Crystal, Case, Theory, Remark, Defect level (+1/0) above EV of a-InGaZnO₄ [eV]
interstitial H near the a-SiO₂/a-InGaZnO₄ interface, "depth of 1.9 Å in amorphous InGaZnO₄ from interface 2, 1 O neighbor(s) in charge state +1, 1 O neighbor(s) in charge state -1", r²SCAN, "one site in one model; one charge is only metastable; the H stays a proton, with its electrons on the stack's own atoms; the same calculation in HSE06 missed its lab check", 3.28